Calculated properties

Ga₄SiO₈ [C2/m] by r²SCAN => ⟨ε_static⟩ 10.4, average polar optical phonon (POP) energy 80 meV, average phonon energy ⟨ħω⟩ 54 meV
ordered CdTe₀.₅Se₀.₅ [I4̄2d] by r²SCAN => ⟨ε_static⟩ 10.3, average polar optical phonon (POP) energy 23 meV, average phonon energy ⟨ħω⟩ 14 meV